Simulation summary

| crystal | symmetry | system | method | remark | result |
|---|---|---|---|---|---|
| Ag2GeS3 | Cmc2_1 | rhenium replacing germanium (ReGe), 25% Re substitution | HSE06 | - | a-axis lattice constant 11.89 Å; b-axis lattice constant 7.079 Å; cell parameter along the c axis 6.470 Å; mean distance between the dopant and its 4 nearest neighbours 2.235 Å; relative change in volume per atom 0.009 % |
| ZrTi3C3N | R3m | neutral Ti vacancy (site 3 of 3), 32-atom cell, from the pure elements | PET-OMat-S (machine-learned potential) | - | defect formation energy 6.51 eV |
| CoPS | Pca21 | (100) surface, 5.3 Å film | GGA-PBEsol | - | surface formation energy 1.36 J m-2 |
| Sc2ZrNiCu2Ga3 | Amm2 | - | PET-OMat-S (machine-learned potential) | doubtful: it relaxed to a cell whose proportions differ from the given one's by over 8% | ΘD (elastic) 353.0 K |
| Au2AgZn | P4/mmm | neutral gold-on-zinc antisite defect (AuZn), cell size N_atoms = 32 | r²SCAN+SOC | - | mean density of states in a window of roughly ±0.4 eV centred on EF 0.262 states/eV per atom |
| CdHg5STe5 | Cm | - | HSEsol | - | calculated gap between the highest occupied and lowest unoccupied levels 0.026 eV |
| K3LaF6 | C2/m | (010) surface, 6.7 Å film | r²SCAN | - | calculated smallest direct gap 6.344 eV |
| SnGe2Si3N8 | R-3m | P substituting for N (next to 1 Ge and 3 Si), 1 in 16 | evGW0@r²SCAN | - | calculated largest spacing between adjacent energy levels near the Fermi level 2.157 eV; calculated gap between the highest occupied and lowest unoccupied levels 2.157 eV |
| Sn3Ge2Si3 | Pmm2 | neutral tin-on-germanium antisite defect (SnGe) (site 1 of 2), 32-atom cell, μi = μi(pure element) | r²SCAN | - | defect formation energy 0.06 eV |
| Co2Pt5Ni3 | C2/m | - | GGA-PBEsol | - | net magnetization 0.79 μ_B/atom |
| Fe4Co3 | R-3m | (0001) facet, 5.7 Å thin film | HSEsol | - | net magnetization 2.52 μ_B/atom |
| Fe3Co2Ni2 | R3m | (11-20) facet, 3.7 Å thin film | r²SCAN | - | ⟨dNN⟩ 2.336 Å; slab thickness between the outermost nuclei 2.486 Å; min. internuclear distance 2.166 Å |